DFT results

We ran PBEsol on Al4As3Sb in Pmm2, orthorhombic (ε_biax = -0.5% in the (001) plane) (remark: without LO-TO splitting) and found that its highest zone-center phonon is 373 cm⁻¹.